revTPSS run on MnBeTe2 (Cm) (remark: not the ground state; doubtful: it includes the strain energy of another functional's geometry) finished: ΔE_mix vs. F4̄3m BeTe and F4̄3m MnTe = 17.13 meV atom⁻¹